Simulation summary

compound  case  theory  remark  result
Ge(100)-(2×1), with one H on each dimer atom  etch step (*Ge)GeF3 + HF(g) → *GeH + GeF4(g) (HF breaking the last Ge-Ge back bond; once the site has reacted with 2 HF), 1.28 nm² cell  rev-vdW-DF2//r²SCAN+rVV10  r2SCAN+rVV10 missed its lab check on barriers; a lower path may exist  activation barrier (from the adsorbed state) 2.01 eV; transition-state energy (relative to the separated reactants) 1.62 eV
(110)-oriented molybdenum with a clean surface  etch step XeF2(g) → F (on 2 Mo) + XeF (on 2 Mo) (XeF2 breaking its Xe-F bond), surface unit cell of 1.12 nm²  r²SCAN+rVV10  not checked against measurements; no saddle was found  activation barrier (from the start of the path) 0.00 eV
amorphous Al2O3 with 7.2 OH/nm²  reaction AlMe3 → AlMe2* + Me* (AlMe3 = trimethylaluminium), 1.11 nm² surface unit cell  rev-vdW-DF2//r²SCAN+rVV10  r2SCAN+rVV10 missed its lab check on barriers; includes a surface proton's move; one patch of a glass that a learned potential made; other bonds change too; the slab has a lower form  activation barrier (from the adsorbed state) 0.57 eV
Si(111) surface with all other surface sites capped by H  reaction SiHCl3(g) → SiHCl2* + Cl* (dissociative adsorption) at two neighbouring top atoms (bare Si and bare Si), surface cell area 1.15 nm²  HSE06-D3(BJ)//r²SCAN+rVV10  r2SCAN+rVV10 missed its lab check on barriers  activation barrier (from the adsorbed state) 0.30 eV; transition-state energy (relative to the separated reactants) -0.22 eV; reverse barrier 2.58 eV; overall barrier (largest rise from any state to a later one) 0.30 eV
otherwise H-covered 4H-SiC(000-1) with bilayer steps  reaction SiHCl3(g) → SiCl3* + H* (dissociative adsorption) at two neighbouring atoms of a step's edge (bare Si and bare Si), 2.62 nm² cell  HSE06-D3(BJ)//r²SCAN+rVV10  r2SCAN+rVV10 missed its lab check on barriers; a barrierless path may exist; a spin crossing wasn't calculated; a structure isn't fully relaxed; its electronic state is in doubt  activation barrier (from the adsorbed state) 0.02 eV; transition-state energy (relative to the separated reactants) -0.58 eV; reverse barrier 2.91 eV; overall barrier (largest rise from any state to a later one) 0.02 eV
chlorine-functionalized SiO2(101) in the α-cristobalite phase with 4.9 Cl per nm²  reaction BuSH → SBu* + H* (by S-H scission, opening one of the surface's Si-O bonds; BuSH = butanethiol), 1.63 nm² surface unit cell  ωB97M-V//r²SCAN+rVV10  r2SCAN+rVV10 missed its lab check on barriers; a lower path may exist  activation barrier (from the adsorbed state) 2.20 eV; transition-state energy (relative to the separated reactants) 1.72 eV
amorphous TiO2 with 4.1 OH/nm²  reaction C6H6N* + H2O → aniline + OH* at a full inhibitor layer of aniline (bound by aniline + OH* → C6H6N* + H2O; 2.7 per nm²), 1.46 nm² surface unit cell  HSE06-D3(BJ)//r²SCAN+rVV10  r2SCAN+rVV10 missed its lab check on layers' densities and losses; a lower path may exist; one patch of a glass that a learned potential made  activation barrier (from the adsorbed state) 0.55 eV; transition-state energy (relative to the separated reactants) -0.07 eV
otherwise clean Si(001)-2×1, with its top layer of Ge  reaction GeH2* → GeH* + H* (decomposition of an adsorbed fragment; the group's H moves to a surface Ge atom that is two bonds from its site) bridging the two atoms of one dimer (Ge and Ge), 2.36 nm² cell  r²SCAN+rVV10  this method missed its lab check on barriers; a lower path may exist; a state with two lone dangling bonds may have a lower, spin-polarized form  activation barrier 1.04 eV; reverse barrier 1.12 eV
hydroxylated m-ZrO2(-111) surface (4.5 bridging OH/nm²)  reaction Hf(MeCp)2Me2 → Hf(MeCp)2Me* + Me* (Hf(MeCp)2Me2 = dimethylbis(methylcyclopentadienyl)hafnium), 1.33 nm² surface unit cell  rev-vdW-DF2//r²SCAN+rVV10  r2SCAN+rVV10 missed its lab check on barriers  activation barrier (from the adsorbed state) 0.64 eV; transition-state energy (relative to the separated reactants) -0.28 eV
model native oxide of W: a-WO3, 4.1 OH nm⁻²  reaction O-H* + Hf(NMe2)4 → O-Hf(NMe2)3* + HNMe2 (Hf(NMe2)4 = tetrakis(dimethylamido)hafnium) at a full inhibitor layer of trimethoxy(propyl)silane (bound by Si(nPr)(OMe)3 + H* → SiC5H13O2* + CH4O; 2.0 per nm²), 1.46 nm² surface unit cell  r²SCAN+rVV10  not checked against measurements; from a constrained structure, not a true saddle; its electronic state is in doubt; one patch of a glass that a learned potential made  activation barrier (from the adsorbed state) 1.03 eV
a-Si3N4 with 4.3 NH2/nm² and 4.3 NH/nm²  reaction N-H* + WOCl4 → N-WOCl3* + HCl, 1.16 nm² surface unit cell  r²SCAN+rVV10  this method missed its lab check on barriers; includes a surface proton's move; its edge-sharing tetrahedra may be unusually reactive; one patch of a glass that a learned potential made; the saddle may be that of another motion; the slab has a lower form  activation barrier (from the adsorbed state) 1.37 eV
clean TiN(100) surface  reaction SiMe3(NMe2) → SiMe3* + NMe2* (SiMe3(NMe2) = (dimethylamino)trimethylsilane), 1.16 nm² surface unit cell  optB88-vdW//r²SCAN+rVV10  r2SCAN+rVV10 missed its lab check on barriers  activation barrier (from the adsorbed state) 1.29 eV; transition-state energy (relative to the separated reactants) 0.13 eV
(111)-oriented silver with a clean surface  etch step HBr(g) → Br (on 3 Ag) + H (on 3 Ag) (HBr breaking its H-Br bond), surface unit cell of 1.15 nm²  r²SCAN+rVV10  not checked against measurements  activation barrier (from the adsorbed state) 0.16 eV; transition-state energy (relative to the separated reactants) -0.13 eV; reverse barrier 1.15 eV; overall barrier (largest rise from any state to a later one) 0.16 eV
chlorinated monoclinic HfO2(-111), with 2.3 terminal Cl and 6.9 bridging Cl per nm²  reaction Cl* + BuSH → SBu* + HCl (BuSH = butanethiol), 1.31 nm² cell  optB88-vdW//r²SCAN+rVV10  r2SCAN+rVV10 missed its lab check on barriers; includes the strain of a crowded layer  activation barrier (from the adsorbed state) 1.74 eV; transition-state energy (relative to the separated reactants) 1.10 eV
wurtzite ZnO(0001) with a bridging hydroxyl coverage of 5.6 OH/nm²  reaction O-ZnEt* → O-ZnH* + CH2=CH2 (β-hydride elimination; following O-H* + ZnEt2 → O-ZnEt* + C2H6; the grafted Zn is bonded to one O and one OH of the surface), surface cell area 1.08 nm²  HSE06-D3(BJ)//r²SCAN+rVV10  not checked against measurements; the polar slab has an unscreened field  activation barrier 1.84 eV; reverse barrier (from the adsorbed products) 0.67 eV
Ru(0001), with a quarter layer of O in hcp hollows (2×2)  reaction Hf(NEtMe)4 → Hf(NEtMe)3* + NEtMe* (Hf(NEtMe)4 = tetrakis(ethylmethylamido)hafnium), 1.01 nm² cell  optB88-vdW//r²SCAN+rVV10  r2SCAN+rVV10 missed its lab check on barriers; crowded by its periodic images  activation barrier (from the adsorbed state) 0.15 eV; transition-state energy (relative to the separated reactants) -2.69 eV